Calculated properties

The Sn$_{Ir}$ defect in Al$_3$Ir (P6$_3$/mmc) (with 12.5% tin) was studied in PBEsol, where its average bond length at the dopant site (11 nearest neighbors) equals 2.939 Å and its atomic volume change ΔΩ/Ω$_0$ equals 4.470 %.